LDA predicts that an Ir-for-Rh substitution (Ir_{Rh}) in RhZn7 (space group #225) (on 1 of 4 sublattice sites) has a density of states within about 0.4 eV of the Fermi level of 0.333 states/eV per atom.
r2SCAN predicts that HfNiCuIn (space group P-3m1) has a density of states within about 0.4 eV of the Fermi level of 0.478 states/eV per atom.